At the PBEsol ΔSCF on r2SCAN+rVV10 geometries level, a C atom (bonded to 2 H, C and S) of intact adsorbed EtSH on aminated (001) surface of monoclinic HfO2 with 3.8 bridging NH2 and 3.8 bridging OH groups per nm² (coverage 0.95 per nm²) (remark: not checked against measurements; the surface is metastable, as it has a lower form) shows a core-level C 1s binding-energy shift (relative to C bonded to 2 H, C and S in gaseous EtSH) of -0.96 eV. At the HSE06-D3(BJ)//r2SCAN+rVV10 level, the etch step (*O)2SiF2 + CF4(g) → (*O)SiF3 + *OCF3 (CF4 breaking the Si-O back bond) on amorphous SiO2 with an areal fluorine density of 4.1 atoms/nm² (at the Si that starts bonded to F at 1.56, F at 1.58, O at 1.60 and O at 1.61 Å, whose 1.61 Å bond breaks, 1.45 nm² cell) (remark: one edge is a state of the slab's back; one patch of a glass that a learned potential made; one site of one small amorphous model; the surface is metastable, as it has a lower form) shows a calculated thin-slab bandgap (before the etch step, surface states included) of 7.63 eV, a slab valence band maximum (VBM) including surface states, relative to vacuum, before reaction of -9.82 eV, a slab LUMO energy vs. vacuum before the reaction step of -2.19 eV, a calculated thin-slab energy gap at the reaction saddle point, taking surface states into account of 3.82 eV and a calculated E_g of the thin slab with adsorbed products, surface states included of 7.65 eV. At the ωB97M-V//ωB97X-D3(BJ) level, the gas-phase dissociation Zr(SiH3)(OMe)3⁺ → Zr(OMe)3⁺ + SiH3 (remark: not checked against measurements) shows a dissociation energy D_0 of 0.79 eV. At the PBEsol on r2SCAN geometries level, the (111) CTB in AlSb (space group F-43m) (a rotation twin, under 3% compressive strain along the plane's normal, counting the work against that constant stress) shows a potential energy offset for electrons across the fault, cation-face side minus anion-face side of 0.008 eV. According to ωB97M-V//ωB97X-D3(BJ), gas-phase bond cleavage in SbH2Br⁻ yielding SbH2 + Br⁻ (remark: not checked against measurements) has a dissociation energy D_0 of 0.51 eV. According to r2SCAN-D4/SMD//B3LYP-D4, the CH3C(O)OOH + GeH(GeH3)(SiH3)2 reaction yielding CH3COOH + GeH(GeH3)(SiH3)(OSiH3) in water (undissociated molecules at 1 mol/L in pure water, no explicit solvent) (remark: checked against only a few measurements) has a Gibbs free energy of reaction at 25 °C of -396.3 kJ/mol. At the transition-state theory on ωB97M-V//r2SCAN+rVV10 level, tricarbonyl(1,3-cyclohexadiene)ruthenium adsorbed on hydroxylated m-ZrO2(-111) with 4.5 bridging OH/nm² (1.33 nm² cell, gas at 10 Pa) (remark: not checked against measurements) shows a lg θ_eq for molecular adsorption at 250 °C, with no reactions considered of -6.4. According to HSE06 (relaxed in HSE06), amorphous gallium zinc oxide (Ga:Zn = 1:2 in atomic ratio) with interstitial hydrogen (156-atom sample no. 1) (remark: a learned potential made the glass; the activation energy is too high, to judge by measurements) has a long-range migration barrier from the lowest-energy site, charge state +1 of 1.24 eV. According to r²SCAN, an O atom (bonded to 4 In at 2.01 to 2.42 Å) in amorphous In2O3 (defect-free, quenched sample 4) (remark: such values missed their lab check; a learned potential made the glass) has a C_Q(¹⁷O) of 2.33 MHz and an EFG tensor asymmetry of 0.79. At the PBE0-D3(BJ) level, the gas-phase reaction Ba(iPr-amd)2 → Ba(iPr-amd) + iPr-amd (iPr-amd: N,N'-diisopropylacetamidinato) (remark: not checked against measurements) shows a bond dissociation enthalpy at 298 K of 375.1 kJ/mol and a ΔrS(298 K, 1 bar) of 231 J/(mol K). According to scalar-relativistic MP2, an isolated pair of neutral Na and Tc atoms (lowest electronic state found, relative to the separate atoms) (remark: not checked against measurements) has an interaction energy at a separation of 1.3 Å of 24.83 eV, an interaction energy at a separation of 1.4 Å of 16.52 eV, an interaction energy at a separation of 1.5 Å of 11.26 eV, an interaction energy at a separation of 1.6 Å of 7.958 eV and an interaction energy at a separation of 1.8 Å of 3.869 eV. According to HSE06, the Ni_{Al} defect in wurtzite AlN (remark: this method missed its lab check) has a most positive thermodynamically stable charge state of 1 e and a lowest stable charge state of -2 e. At the r2SCAN ΔSCF on r2SCAN+rVV10 geometries level, a C atom (bonded to 3 H and C; one of 2 alike) of intact adsorbed iPrOH on bare Ge(100), with buckled dimers (p(2×2)) (coverage 0.78 per nm²) shows a C 1s binding energy (referenced to the vacuum level of the adsorbate-free surface, calibrated to one measured line) of 289.82 eV. At the r²SCAN level, an O atom (bonded to 1 In and 2 Ga; to 1 In, 2 Ga and 1 Zn without the defect; 2.40 Å from the defect) at an O vacancy holding two H (charge +2; as one H on metal and a hydroxyl; the missing O was bonded to 2 In and 2 Zn; nearest metals In at 2.0 Å, In at 2.2 Å, Zn at 2.2 Å, Zn at 2.3 Å and Ga at 3.4 Å) in InGaZnO4 (amorphous, low density, 5.24 g/cm³) (remark: not checked against measurements; a learned potential made the glass; without the cell's charged background, about 0.2 eV higher per unit of positive charge; with the core hole its sign may differ) shows an initial-state O 1s core-level shift (CLS) from the mean O binding energy in the defect-free film of 0.35 eV and an initial-state contribution to the O 1s binding energy shift, referenced to the same atom with no defect present of 0.05 eV. According to r2SCAN-D4//PBE0-D3(BJ), the gas-phase reaction TaO(NMe2)3 → Ta(O)H(NMe2)2 + MeN=CH2 (remark: not checked against measurements; the saddle lies below the separated products) has a Δ‡H at 298 K (one step) of 190.7 kJ/mol. According to HSE06 on r2SCAN geometries, a Zn atom (bonded to 3 O; 3.62 Å from the defect) at an O vacancy holding one H (charge +1; as H on metal; the missing O was bonded to 3 In and 1 Zn; nearest metals Zn at 1.9 Å, In at 2.1 Å, In at 2.5 Å, In at 2.6 Å and Zn at 3.5 Å) in amorphous indium gallium zinc oxide with an atomic ratio of In:Ga:Zn = 2:1:1 (remark: such values missed their lab check; a learned potential made the glass) has a C_Q (e²qQ/h) of ⁶⁷Zn of 57.8 MHz. According to r2SCAN + harmonic transition-state theory, N migration by the interstitial mechanism in Mo (space group Im-3m) (remark: this method missed its lab check on diffusivities) has a common logarithm of the diffusion constant in m² s⁻¹ at 100 °C of -18.0, a common logarithm of the diffusion constant in m² s⁻¹ at 400 °C of -13.0, a common logarithm of the diffusion constant in m² s⁻¹ at 800 °C of -10.8, an apparent activation energy of the diffusion coefficient at 400 °C of 0.82 eV and a log10 D_0 (D_0 in m²/s, T = 400 °C) of -6.9. At the PBEsol ΔSCF on r2SCAN+rVV10 geometries level, an O atom (bonded to H and C) of intact adsorbed hexafluoroacetylacetone (enol) on clean, dimerized Si0.5Ge0.5(100) with p(2x2) dimer buckling (coverage 0.82 per nm²) (remark: its lab check passed, but had no case like this; one random arrangement of the alloy) shows an O 1s binding energy (referenced to the vacuum level of the adsorbate-free surface, calibrated to one measured line) of 537.76 eV. According to r2SCAN on PBEsol geometries, randomly distributed Al_Ir substitutional defects in Ir (space group Fm-3m) (2.9 per 100 lattice sites) has a density of states at the Fermi level of 0.84 states/(eV atom). According to PBE0-D3(BJ)/SMD//B3LYP-D4 with no outer waters, the aqueous conversion of [Au(C2H8NO)(OH)(H2O)2]³⁺ (square planar, singlet, ligand bound by 1 amine N, protonated at alcohol O ×2) to [Au(C2H7NO)(H2O)3]³⁺ (square planar, singlet, ligand bound by 1 amine N, protonated at alcohol O) (balanced by liquid water; ligand, in any protonation state: ethanolamine) (remark: not checked against measurements; a structure keeps a stray imaginary mode) has a standard Gibbs energy change at 25 °C of 4.7 kJ/mol. At the transition-state theory on rev-vdW-DF2//r2SCAN+rVV10 level, the reaction [C7H5O2]* + HfCl4 → Cl* + [C7H5O2]HfCl3 at a full inhibitor layer of benzoic acid (bound by PhCOOH + NH2* → C7H5O2* + NH3; 4.3 per nm²) on a-Si3N4 with 4.3 NH2/nm² and 4.3 NH/nm² (1.16 nm² cell, gas at 10 Pa) (remark: not checked against measurements; a higher saddle may lie on the way; its edge-sharing tetrahedra may be unusually reactive; one patch of a glass that a learned potential made; the slab has a lower form; with estimated vibrations) shows a lg(r_net / s⁻¹) per site, competing pathways excluded, T = 150 °C of -32.4, a lg(r_net / s⁻¹) per site, competing pathways excluded, T = 250 °C of -26.6 and a lg(r_net / s⁻¹) per site, competing pathways excluded, T = 350 °C of -22.6. According to RPBE//PBE0-D3(BJ), the gas-phase reaction Al(CH3CH(CH2)CH3)2(MeCp) → Al(MeCp) + CH3CH(CH3)CH2CH2CH(CH3)CH3 (remark: not checked against measurements) has an enthalpy of reaction at 298 K of -11.0 kJ/mol. At the HSE06 + Boltzmann transport with a constant relaxation time level, HfMo2 (space group Fd-3m) (r2SCAN structure) (remark: the same calculation in r2SCAN missed its lab check on Hall coefficients for a constant mean free path) shows a weak-field ordinary Hall coefficient at 295 K of 0.789 ×10⁻¹⁰ m³/C. At the PBEsol on rescaled r2SCAN geometries level, a free-standing 1.23 nm thick (111) film of CoSi2 (space group Fm-3m) (12 atomic layers, both faces Si-terminated and cut 0.77 Å above the next Co layer, with 8.2 Cl atoms/nm² adsorbed in an ordered layer on the top face) shows a DOS(E_F) normalised by the number of atoms in the conductor of 0.409 states/(eV atom).